First-principles data

DFT (r2SCAN) gives the (11-20) surface of NaHgF3 in R3c (11.7 Å film) an E$_{vac}$ − E$_{VBM}$ of 7.5 eV.
hybrid DFT (HSE06) gives GaMgNO(100) in Pca2$_{1}$ (14.0-Å-thick slab) an E$_{vac}$ − E$_{VBM}$ of 5.7 eV.
DFT-PBEsol gives OsScCa$_{2}$O$_{6}$(010) in P2$_{1}$/c (11.2-Å-thick slab) (remark: not the ground state) an E$_{vac}$ − E$_{VBM}$ of 4.5 eV.
TASK predicts that BiAgSr(001) in P4/nmm (22.5-Å-thick slab) has an E$_{vac}$ − E$_{VBM}$ of 1.8 eV.